surface-hydroxylated anatase TiO$_{2}$(001) (4.7 OH_t/nm²), surface Ti atom (bonded to 6 O; 1.5 Å below the adsorbate-free surface's top heavy atom) beside intact adsorbed BuPO3H2, adsorbed at an areal density of 0.78/nm² / r2SCAN+rVV10 (remark: the real surface's full reconstruction is left out) / min. Ti-O bond distance: 1.70 Å / longest Ti–O bond length: 2.59 Å